Calculated properties

According to r²SCAN, Th2Ni17-type Yb2Co17 has an average Bader charge of Yb of 1.43 e and an average Bader charge of Co of -0.17 e. At the r2SCAN+rVV10 level, Y3Te2 in R-3m shows a net magnetization of 0.00 μB/atom. At the r²SCAN level, NiNb4Se8 in P63/mmc shows a Ni atomic magnetic moment μ(Ni) of 1.18 μ_B. At the r2SCAN+U shifted to the HSE06 gap level, Mn4FeO8 in C2/m shows a principal refractive index at 589 nm (53° from a) of 2.55, a n(589 nm) at 19° from c of 3.19 and an index of refraction for b-polarized light (589 nm) of 3.73.